{"formula": "Co-decorated Σ17 (410)[001] symmetric tilt GB in face-centred cubic Cu", "case": "substitutional at Cu site, 1.26 solute atoms/nm²", "xc": "r²SCAN + Landauer transport", "remark": "this method missed its lab check on pure metals' clean boundaries; the functionals differ widely on the added resistance; what a magnetic solute adds depends strongly on the functional; may not be converged", "specific resistance added to the clean boundary's [fΩ m²]": 0.006, "specific resistance [fΩ m²]": 0.135, "mean electron reflection probability [%]": 13.3, "Landauer conductance per area [×10¹⁵ S/m²]": 0.9840}
{"formula": "corundum (alumina)", "case": "substitutional mercury impurity at the aluminum site (Hg_{Al}), total magnetic moment 1 μB for q = +2 and 2 μB for q = +1", "xc": "HISS", "remark": "such values missed their lab check", "vertical emission energy if radiative (electron capture at charge +2) [eV]": 7.44, "vertical photoionization energy (hole release from charge +2) [eV]": 2.00}